r²SCAN gives cleavage on the (111) plane of BN (F-43m) (cleavage between adjacent B and N planes spaced 1.56 Å apart) a rigid decohesion energy at an opening of 1.05 Å of 8.656 J m-2, a rigid decohesion energy at an opening of 1.4 Å of 10.563 J m-2, a rigid decohesion energy at an opening of 1.9 Å of 11.970 J m-2, a rigid decohesion energy at an opening of 2.6 Å of 12.854 J m-2 and a rigid decohesion energy at an opening of 3.6 Å of 13.136 J m-2.
r²SCAN gives cleavage on the (110) plane of TaN (Fm-3m) (tantalum and nitrogen in the top layer of each fracture surface, split between planes spaced 1.55 Å apart) (remark: in r2SCAN the structure is unstable, or nearly so, even before it's strained; r2SCAN probably overstates the clean faces' magnetism) a rigid decohesion energy at an opening of 1.05 Å of 3.137 J m-2, a rigid decohesion energy at an opening of 1.4 Å of 3.731 J m-2, a rigid decohesion energy at an opening of 1.9 Å of 4.200 J m-2, a rigid decohesion energy at an opening of 2.6 Å of 4.600 J m-2, a rigid decohesion energy at an opening of 3.6 Å of 4.847 J m-2 and an unrelaxed W_sep at large separation of 4.919 J m-2.
r²SCAN predicts that cleavage on the (01-11) plane of SiO2 (P3_121) (α-quartz form, split where the interplanar distance is 0.94 Å, O atoms topmost on each fracture face) (remark: the indices depend on the axes' setting, which may be turned 180° about c from the usual one) has a rigid decohesion energy at an opening of 1.4 Å of 4.716 J m-2, a rigid decohesion energy at an opening of 1.9 Å of 5.375 J m-2, a rigid decohesion energy at an opening of 2.6 Å of 5.692 J m-2, a rigid decohesion energy at an opening of 3.6 Å of 5.806 J m-2 and an unrelaxed W_sep at large separation of 5.826 J m-2.
r²SCAN predicts that cleavage on the (111) plane of HfC (Fm-3m) (cleavage between adjacent Hf and C planes spaced 1.34 Å apart) (remark: r2SCAN probably overstates the clean faces' magnetism) has a rigid decohesion energy at an opening of 0.15 Å of 0.250 J m-2, a rigid decohesion energy at an opening of 0.3 Å of 0.903 J m-2, a rigid decohesion energy at an opening of 0.45 Å of 1.823 J m-2, a rigid decohesion energy at an opening of 0.6 Å of 2.890 J m-2, a rigid decohesion energy at an opening of 0.68 Å of 3.484 J m-2 and a rigid decohesion energy at an opening of 0.8 Å of 4.366 J m-2.
r²SCAN predicts that cleavage through a sheet of P on Cu sites in the (100) plane of Cu (Fm-3m) (1 P per 4 primitive in-plane unit cells (planar density 3.92 × 10¹⁴ cm⁻²), electrically neutral cell, fracture plane between layers initially 1.79 Å apart) has a rigid decohesion energy at an opening of 2.2 Å of 2.697 J m-2 and an unrelaxed W_sep at large separation of 2.991 J m-2.
r²SCAN gives cleavage on the (011) plane of Cu3Sn (Pmmn) (D0a structure, axes b < c < a, cut between atomic planes 0.61 Å apart, with Cu outermost on both sides) a rigid decohesion energy at an opening of 1.05 Å of 1.415 J m-2, a rigid decohesion energy at an opening of 1.4 Å of 1.833 J m-2, a rigid decohesion energy at an opening of 1.9 Å of 2.234 J m-2, a rigid decohesion energy at an opening of 2.6 Å of 2.527 J m-2, a rigid decohesion energy at an opening of 3.6 Å of 2.728 J m-2 and an unrelaxed W_sep at large separation of 2.761 J m-2.
r²SCAN predicts that cleavage through a sheet of Si on Ti sites in the (100) plane of TiN (Fm-3m) (2.79 Si/nm² (1 per 4 in-plane primitive cells), charge-neutral cell, cleaved between planes 2.12 Å apart, Ti and N in the outermost layer of both faces) has a rigid decohesion energy at an opening of 2.2 Å of 3.372 J m-2 and an unrelaxed W_sep at large separation of 3.621 J m-2.
r²SCAN gives cleavage through a sheet of Ta on Ru sites in the (0001) plane of Ru (P63/mmc) (3.95 Ta per nm² or 1 per 4 primitive cells of the plane, neutral cell, cut between atomic planes 2.13 Å apart) a rigid decohesion energy at an opening of 0.25 Å of 0.459 J m-2, a rigid decohesion energy at an opening of 0.45 Å of 1.171 J m-2, a rigid decohesion energy at an opening of 0.55 Å of 1.558 J m-2, a rigid decohesion energy at an opening of 0.65 Å of 1.944 J m-2, a rigid decohesion energy at an opening of 0.9 Å of 2.858 J m-2 and a rigid decohesion energy at an opening of 1.4 Å of 4.260 J m-2.
r²SCAN gives cleavage on the (101) plane of PtSi (Pnma) (MnP-type, b < a < c, cleaved between atomic layers 0.78 Å apart, both faces Si-terminated) (remark: in r2SCAN the structure is unstable, or nearly so, even before it's strained) a rigid decohesion energy at an opening of 0.15 Å of 0.121 J m-2, a rigid decohesion energy at an opening of 0.3 Å of 0.416 J m-2, a rigid decohesion energy at an opening of 0.45 Å of 0.801 J m-2, a rigid decohesion energy at an opening of 0.55 Å of 1.077 J m-2, a rigid decohesion energy at an opening of 0.6 Å of 1.216 J m-2 and a rigid decohesion energy at an opening of 0.8 Å of 1.746 J m-2.
r²SCAN gives cleavage through a sheet of Ga on Si sites in the (111) plane of CoSi2 (Fm-3m) (fluorite (C1) structure, 2.05 Ga atoms/nm², i.e. 1 per 4 primitive cells of the cleavage plane, no net charge in the cell, fracture between atomic planes separated by 1.53 Å, both surfaces terminated by Si) a rigid decohesion energy at an opening of 0.25 Å of 0.385 J m-2, a rigid decohesion energy at an opening of 0.45 Å of 0.943 J m-2, a rigid decohesion energy at an opening of 0.65 Å of 1.490 J m-2, a rigid decohesion energy at an opening of 0.9 Å of 2.070 J m-2, a rigid decohesion energy at an opening of 1.4 Å of 2.796 J m-2 and a rigid decohesion energy at an opening of 2.2 Å of 3.154 J m-2.
r²SCAN predicts that cleavage through a sheet of P on Ge sites in the (111) plane of Ge (Fd-3m) (1 P per 4 primitive in-plane unit cells (planar density 1.79 × 10¹⁴ cm⁻²), electrically neutral cell, fracture plane between layers initially 2.46 Å apart) has a rigid decohesion energy at an opening of 0.25 Å of 0.176 J m-2, a rigid decohesion energy at an opening of 0.45 Å of 0.445 J m-2, a rigid decohesion energy at an opening of 0.53 Å of 0.560 J m-2, a rigid decohesion energy at an opening of 0.65 Å of 0.734 J m-2, a rigid decohesion energy at an opening of 0.9 Å of 1.075 J m-2 and a rigid decohesion energy at an opening of 1.4 Å of 1.614 J m-2.
r²SCAN gives cleavage through a sheet of interstitial H in the (111) plane of Rh (Fm-3m) (1 H per 3 primitive in-plane unit cells (planar density 5.33 × 10¹⁴ cm⁻²), electrically neutral cell, fracture plane between layers initially 2.19 Å apart) (remark: r2SCAN probably overstates the clean faces' magnetism) a rigid decohesion energy at an opening of 0.25 Å of 0.385 J m-2, a rigid decohesion energy at an opening of 0.45 Å of 0.976 J m-2, a rigid decohesion energy at an opening of 0.65 Å of 1.581 J m-2, a rigid decohesion energy at an opening of 0.9 Å of 2.239 J m-2, a rigid decohesion energy at an opening of 1.4 Å of 3.119 J m-2 and a rigid decohesion energy at an opening of 2.2 Å of 3.713 J m-2.